Calculated properties

Formula, Case, Functional, Remark, Fraction of sites with stable charge state +1 [%]
"single hydrogen atom at an oxygen vacancy site in amorphous In-Si-Zn oxide, cation ratio In:Si:Zn = 3:1:2", "12 potential electron traps sampled, Fermi level at the conduction band bottom", HSE06, a learned potential made the glass; not checked against measurements, 100